Calculations on NaSe2Ta (P63/mmc) (carriers: electrons) with PBEsol, with HSE06's band energies yield a mobility of electrons along the most favourable axis, calculated with full matrix elements of 220 cm²/Vs, an in-plane (basal) mobility of electrons in a uniaxial crystal of 130 cm²/Vs, a c-axis electron mobility (tetragonal, trigonal or hexagonal) of 220 cm²/Vs, a weighted electron mobility of 370 cm²/Vs, an electron transport lifetime τ_tr of 47 fs and an abs(S) at n_e = 10¹⁸ cm⁻³ (same model) of 510 μV/K.